First-principles data

In4Ga2AlP7 (R3m) by r2SCAN -> a-axis lattice constant 4.038 angstrom, c 69.47 angstrom, ρ_calc 4.279 g/cm³, mean nearest-neighbor separation 2.428 angstrom, min. P–1NN distance 2.354 angstrom, maximum first-shell bond length around phosphorus 2.561 angstrom